{"formula": "Rb3SrCr2Cl9", "sg": "P-3m1", "xc": "HSE06", "max abs(m) in Cr atomic spheres [Bohr magnetons]": 3.50}
{"formula": "AgCrO4 (silver chromium oxide)", "sg": "C2/m, monoclinic", "xc": "HSE06", "max abs(m) in Ag atomic spheres [Bohr magnetons]": 0.52}
{"formula": "Ba3Fe2Ge4O14", "sg": "C2", "xc": "HSE06", "max abs(m) in Fe atomic spheres [Bohr magnetons]": 3.98}
{"formula": "CuRh5Se8 (copper rhodium selenide)", "sg": "F-43m, cubic", "xc": "HSE06", "max abs(m) in Rh atomic spheres [Bohr magnetons]": 0.56}